We ran RPA@PBEsol on PtCu2Fe (P4/mmm, No. 123) (remark: doubtful: it includes the strain energy of another functional's geometry) and found that its energy of mixing from Fe3Pt and Cu3Pt in the Pm-3m structure is 43.26 meV/atom.
When FeCu5Pt2 (I4/mmm) is calculated with BEEF-vdW (remark: not the ground state; doubtful: the cell and its end members may not have kept one structure), the energy of mixing from Fe3Pt and Cu3Pt in the Pm-3m structure is 37.70 meV/atom.